Calculated properties

HSEsol predicts that AlCdSiN<sub>3</sub> in P2<sub>1</sub>, monoclinic ((100) biaxial strain, ε = +3%) has a wavenumber of the lowest-lying optical phonon at the Brillouin zone centre (negative if imaginary) of 111.9 cm^-1.